Calculations on Co2Pt4CuAl (space group No. 8) with PET-OMat-S (machine-learned potential) yield an isotropic shear modulus μ (Hill approximation) of 75.99 GPa, a modulus of elasticity (Hill average) of 200.8 GPa, a Poisson's ratio (Voigt–Reuss–Hill average) of 0.321, a polycrystalline longitudinal elastic wave velocity v_l of 4.424 km/s, a shear sound speed (polycrystalline) of 2.272 km/s and an elastic-constant Debye temperature T_D of 314.8 K.
Calculations on Ta4Pt (space group No. 87) with EAM (force field) yield an isotropic shear modulus μ (Hill approximation) of 60.01 GPa, a modulus of elasticity (Hill average) of 162.8 GPa, an elastic constant C11 of 268.5 GPa, an elastic constant C12 of 137.4 GPa, an elastic constant C13 of 162.9 GPa and an elastic constant C33 of 237.1 GPa.
Calculations on Cd4ZnHgS6 (space group No. 8) with Stillinger-Weber (force field) yield an isotropic shear modulus μ (Hill approximation) of 35.62 GPa, a modulus of elasticity (Hill average) of 90.20 GPa, a maximum zone-centre phonon frequency ω_max of the modelled cell of 418.8 cm⁻¹, a mixing enthalpy with respect to Imm2 Cd2HgS3 and Imm2 Cd2ZnS3 of 3.422 meV atom⁻¹, a Poisson's ratio (Voigt–Reuss–Hill average) of 0.266 and a polycrystalline longitudinal elastic wave velocity v_l of 4.621 km/s.
Calculations on ZrAuIn (space group No. 186) with PET-OMAD-S (machine-learned potential) yield an isotropic shear modulus μ (Hill approximation) of 43.00 GPa, a modulus of elasticity (Hill average) of 113.1 GPa, an elastic constant C11 of 206.6 GPa, an elastic constant C12 of 103.0 GPa, an elastic constant C13 of 82.90 GPa and an elastic constant C33 of 88.36 GPa.
With PET-MAD-S 1.6 (machine-learned potential), we obtain for KNaAsH (space group No. 156) an isotropic shear modulus μ (Hill approximation) of 10.55 GPa, a modulus of elasticity (Hill average) of 26.69 GPa, an elastic constant C11 of 50.99 GPa, an elastic constant C12 of 15.63 GPa, an elastic constant C13 of 2.71 GPa and an elastic constant C33 of 33.42 GPa.
With EAM (force field), we obtain for TaTi5WCo5 (space group Imm2) an isotropic shear modulus μ (Hill approximation) of 35.67 GPa, a modulus of elasticity (Hill average) of 98.42 GPa, a maximum zone-centre phonon frequency ω_max of the modelled cell of 284.3 cm⁻¹, a mixing enthalpy with respect to Immm Ti6WCo5 and Immm Ta6WCo5 of -1.580 meV atom⁻¹, a Poisson's ratio (Voigt–Reuss–Hill average) of 0.379 and a polycrystalline longitudinal elastic wave velocity v_l of 4.679 km/s.
Calculations on SrCuCo2F8 (space group No. 65) with MACE-MPA-0 (machine-learned potential) yield an isotropic shear modulus μ (Hill approximation) of 24.49 GPa, a modulus of elasticity (Hill average) of 64.71 GPa, a Poisson's ratio (Voigt–Reuss–Hill average) of 0.321, a polycrystalline longitudinal elastic wave velocity v_l of 4.791 km/s, a shear sound speed (polycrystalline) of 2.460 km/s and an elastic-constant Debye temperature T_D of 337.2 K.
Calculations on Ti4ZnN3 (space group P63/mmc) with PET-OMat-S (machine-learned potential) yield an isotropic shear modulus μ (Hill approximation) of 100.7 GPa, a modulus of elasticity (Hill average) of 253.0 GPa, an elastic constant C11 of 337.6 GPa, an elastic constant C12 of 102.8 GPa, an elastic constant C13 of 100.6 GPa and an elastic constant C33 of 278.0 GPa.
Calculations on HfZrNi2Au (space group No. 65) with PET-OMat-S (machine-learned potential) yield an isotropic shear modulus μ (Hill approximation) of 58.48 GPa, a modulus of elasticity (Hill average) of 155.9 GPa, a maximum zone-centre phonon frequency ω_max of the modelled cell of 256.1 cm⁻¹, a mixing enthalpy with respect to P4/mbm Hf2Ni2Au and P4/mbm Zr2Ni2Au of 1.703 meV atom⁻¹, a Poisson's ratio (Voigt–Reuss–Hill average) of 0.333 and a polycrystalline longitudinal elastic wave velocity v_l of 4.434 km/s.
Calculations on SrYAuSe3 (space group Cmcm) with DFT-PBEsol yield an isotropic shear modulus μ (Hill approximation) of 17.83 GPa, a modulus of elasticity (Hill average) of 48.10 GPa and a Poisson's ratio (Voigt–Reuss–Hill average) of 0.349.
Calculations on RhPt5Pd4 (space group No. 123) with PET-MAD-S 1.6 (machine-learned potential) yield an isotropic shear modulus μ (Hill approximation) of 49.81 GPa, a modulus of elasticity (Hill average) of 138.0 GPa, an elastic constant C11 of 283.6 GPa, an elastic constant C12 of 146.4 GPa, an elastic constant C13 of 175.1 GPa and an elastic constant C33 of 241.2 GPa.
Calculations on MgCd2Y3PtCu2 (space group No. 38) with PET-OMat-S (machine-learned potential) yield an isotropic shear modulus μ (Hill approximation) of 25.61 GPa, a modulus of elasticity (Hill average) of 68.70 GPa, a maximum zone-centre phonon frequency ω_max of the modelled cell of 260.9 cm⁻¹, a mixing enthalpy with respect to P-62m Mg3Y3PtCu2 and P-62m Cd3Y3PtCu2 of -7.095 meV atom⁻¹, a Poisson's ratio (Voigt–Reuss–Hill average) of 0.342 and a polycrystalline longitudinal elastic wave velocity v_l of 3.857 km/s.
With PET-OMat-S (machine-learned potential), we obtain for NbPdSi (space group No. 189) an isotropic shear modulus μ (Hill approximation) of 74.30 GPa, a modulus of elasticity (Hill average) of 196.7 GPa, an elastic constant C11 of 276.1 GPa, an elastic constant C12 of 119.3 GPa, an elastic constant C13 of 165.5 GPa and an elastic constant C33 of 221.0 GPa.
Calculations on Fe4NiPt5Cu2 (space group No. 139) with SevenNet-0 (machine-learned potential) yield an isotropic shear modulus μ (Hill approximation) of 46.13 GPa, a modulus of elasticity (Hill average) of 127.9 GPa, a maximum zone-centre phonon frequency ω_max of the modelled cell of 227.4 cm⁻¹, a mixing enthalpy with respect to P4/mmm Fe2Ni3Cu and P4/mmm Fe2Pt3Cu of 19.78 meV atom⁻¹, a Poisson's ratio (Voigt–Reuss–Hill average) of 0.386 and a polycrystalline longitudinal elastic wave velocity v_l of 4.166 km/s.
Calculations on CrFePd3Pt3 (space group Amm2) with MACE-MPA-0 (machine-learned potential) yield an isotropic shear modulus μ (Hill approximation) of 87.77 GPa, a modulus of elasticity (Hill average) of 229.9 GPa, a maximum zone-centre phonon frequency ω_max of the modelled cell of 206.4 cm⁻¹, a mixing enthalpy with respect to P4/mmm CrFePt6 and P4/mmm CrFePd6 of -17.53 meV atom⁻¹, a Poisson's ratio (Voigt–Reuss–Hill average) of 0.310 and a polycrystalline longitudinal elastic wave velocity v_l of 4.767 km/s.
Calculations on Li3AcAs2 (space group No. 12) with DFT-HSE06 yield an isotropic shear modulus μ (Hill approximation) of 39.12 GPa, a modulus of elasticity (Hill average) of 93.57 GPa, a Poisson's ratio (Voigt–Reuss–Hill average) of 0.196, a polycrystalline longitudinal elastic wave velocity v_l of 4.372 km/s, a shear sound speed (polycrystalline) of 2.688 km/s and an elastic-constant Debye temperature T_D of 323.6 K.
Calculations on Mg6NiO8 (space group No. 225) with DFT-PBEsol yield an isotropic shear modulus μ (Hill approximation) of 107.4 GPa, a modulus of elasticity (Hill average) of 259.0 GPa, an elastic constant C11 of 280.8 GPa, an elastic constant C12 of 79.84 GPa, an elastic constant C44 of 112.2 GPa and a Poisson's ratio (Voigt–Reuss–Hill average) of 0.206.
With MACE-MPA-0 (machine-learned potential), we obtain for Mn3CoNi4Al8 (space group No. 139) an isotropic shear modulus μ (Hill approximation) of 70.51 GPa, a modulus of elasticity (Hill average) of 180.3 GPa, a maximum zone-centre phonon frequency ω_max of the modelled cell of 333.3 cm⁻¹, a mixing enthalpy with respect to P4/mmm MnNiAl2 and P4/mmm CoNiAl2 of 17.95 meV atom⁻¹, a Poisson's ratio (Voigt–Reuss–Hill average) of 0.278 and a polycrystalline longitudinal elastic wave velocity v_l of 6.348 km/s.
With PET-OMAD-S (machine-learned potential), we obtain for Cu4Zn2SiGeS8 (space group C2) an isotropic shear modulus μ (Hill approximation) of 34.92 GPa, a modulus of elasticity (Hill average) of 92.10 GPa, a maximum zone-centre phonon frequency ω_max of the modelled cell of 477.8 cm⁻¹, a mixing enthalpy with respect to I-4 Cu2ZnGeS4 and I-4 Cu2ZnSiS4 of 1.286 meV atom⁻¹, a Poisson's ratio (Voigt–Reuss–Hill average) of 0.319 and a polycrystalline longitudinal elastic wave velocity v_l of 5.517 km/s.
Calculations on TaRuFeAl (space group F-43m) with DFT-PBEsol yield an isotropic shear modulus μ (Hill approximation) of 138.5 GPa, a modulus of elasticity (Hill average) of 350.1 GPa, an elastic constant C11 of 435.9 GPa, an elastic constant C12 of 153.5 GPa and an elastic constant C44 of 136.7 GPa.
With PET-OMAD-S+D3(BJ) (machine-learned potential), we obtain for InGaAl8P8Sb2 (space group C2) an isotropic shear modulus μ (Hill approximation) of 34.66 GPa, a modulus of elasticity (Hill average) of 90.56 GPa, a maximum zone-centre phonon frequency ω_max of the modelled cell of 451.8 cm⁻¹, a mixing enthalpy with respect to Imm2 InAl4P4Sb and Imm2 GaAl4P4Sb of 1.477 meV atom⁻¹, a Poisson's ratio (Voigt–Reuss–Hill average) of 0.307 and a theoretical Vickers hardness (H_v, empirical model) of 5.233 GPa.
Calculations on CuAgHgSnS2Se2 (space group P1) with PET-OMAD-S (machine-learned potential) yield an isotropic shear modulus μ (Hill approximation) of 16.57 GPa, a modulus of elasticity (Hill average) of 45.32 GPa, a maximum zone-centre phonon frequency ω_max of the modelled cell of 314.7 cm⁻¹, a mixing enthalpy with respect to P1 Cu2HgSnS2Se2 and P1 Ag2HgSnS2Se2 of 4.435 meV atom⁻¹, a Poisson's ratio (Voigt–Reuss–Hill average) of 0.367 and a polycrystalline longitudinal elastic wave velocity v_l of 3.567 km/s.
With PET-MAD-S 1.6 (machine-learned potential), we obtain for Ca4Ga8SnGe3 (space group I4/mmm) an isotropic shear modulus μ (Hill approximation) of 28.07 GPa, a modulus of elasticity (Hill average) of 69.69 GPa, a maximum zone-centre phonon frequency ω_max of the modelled cell of 229.7 cm⁻¹, a Poisson's ratio (Voigt–Reuss–Hill average) of 0.241, a polycrystalline longitudinal elastic wave velocity v_l of 3.927 km/s and a shear sound speed (polycrystalline) of 2.293 km/s.
With PET-OMat-S (machine-learned potential), we obtain for TiTe4 (space group No. 124) an isotropic shear modulus μ (Hill approximation) of 20.57 GPa, a modulus of elasticity (Hill average) of 50.20 GPa, an elastic constant C11 of 75.82 GPa, an elastic constant C12 of 8.47 GPa, an elastic constant C13 of 13.31 GPa and an elastic constant C33 of 50.49 GPa.
Calculations on LaIr2GeP (space group No. 129) with PET-OMat-S (machine-learned potential) yield an isotropic shear modulus μ (Hill approximation) of 65.68 GPa, a modulus of elasticity (Hill average) of 173.6 GPa, an elastic constant C11 of 213.2 GPa, an elastic constant C12 of 134.5 GPa, an elastic constant C13 of 128.4 GPa and an elastic constant C33 of 257.2 GPa.
With MACE-MPA-0 (machine-learned potential), we obtain for Sr4Zn2SbP3 (space group Cm) an isotropic shear modulus μ (Hill approximation) of 20.88 GPa, a modulus of elasticity (Hill average) of 53.89 GPa, a maximum zone-centre phonon frequency ω_max of the modelled cell of 243.4 cm⁻¹, a mixing enthalpy with respect to Ibam Sr2ZnSb2 and Ibam Sr2ZnP2 of 23.24 meV atom⁻¹, a Poisson's ratio (Voigt–Reuss–Hill average) of 0.291 and a polycrystalline longitudinal elastic wave velocity v_l of 4.078 km/s.
Calculations on LaIrAl3 (space group I4mm) with MACE-MPA-0 (machine-learned potential) yield an isotropic shear modulus μ (Hill approximation) of 34.59 GPa, a modulus of elasticity (Hill average) of 91.15 GPa, an elastic constant C11 of 119.9 GPa, an elastic constant C12 of 45.10 GPa, an elastic constant C13 of 72.91 GPa and an elastic constant C33 of 147.0 GPa.
With MACE-MPA-0 (machine-learned potential), we obtain for Al5AsP3Sb (space group No. 8) an isotropic shear modulus μ (Hill approximation) of 39.17 GPa, a modulus of elasticity (Hill average) of 101.7 GPa, a maximum zone-centre phonon frequency ω_max of the modelled cell of 428.6 cm⁻¹, a mixing enthalpy with respect to Imm2 Al5As4Sb and Imm2 Al5P4Sb of 2.318 meV atom⁻¹, a Poisson's ratio (Voigt–Reuss–Hill average) of 0.298 and a theoretical Vickers hardness (H_v, empirical model) of 5.914 GPa.
Calculations on Yb2NbAsO8 (space group No. 119) with DFT-HSE06 yield an isotropic shear modulus μ (Hill approximation) of 56.61 GPa, a modulus of elasticity (Hill average) of 150.7 GPa, a mixing enthalpy with respect to I41/amd YbNbO4 and I41/amd YbAsO4 of 2.713 meV atom⁻¹, a Poisson's ratio (Voigt–Reuss–Hill average) of 0.331, a polycrystalline longitudinal elastic wave velocity v_l of 5.773 km/s and a shear sound speed (polycrystalline) of 2.901 km/s.
With PET-MAD-S 1.6 (machine-learned potential), we obtain for TiAgZnIn (space group P4mm) an isotropic shear modulus μ (Hill approximation) of 35.01 GPa, a modulus of elasticity (Hill average) of 92.86 GPa, an elastic constant C11 of 128.7 GPa, an elastic constant C12 of 58.60 GPa, an elastic constant C13 of 78.95 GPa and an elastic constant C33 of 110.3 GPa.
Calculations on Mo2Sn3Te10 (space group C2/m) with MACE-MPA-0 (machine-learned potential) (remark: doubtful: it relaxed to a cell whose proportions differ from the given one's by over 8%) yield an isotropic shear modulus μ (Hill approximation) of 11.23 GPa, a modulus of elasticity (Hill average) of 29.77 GPa, a maximum zone-centre phonon frequency ω_max of the modelled cell of 154.4 cm⁻¹, a Poisson's ratio (Voigt–Reuss–Hill average) of 0.325, a polycrystalline longitudinal elastic wave velocity v_l of 2.552 km/s and a shear sound speed (polycrystalline) of 1.299 km/s.
With SevenNet-l3i5 (machine-learned potential), we obtain for In2Al3P3As2 (space group No. 8) an isotropic shear modulus μ (Hill approximation) of 33.47 GPa, a modulus of elasticity (Hill average) of 85.47 GPa, a Poisson's ratio (Voigt–Reuss–Hill average) of 0.277 and a theoretical Vickers hardness (H_v, empirical model) of 5.054 GPa.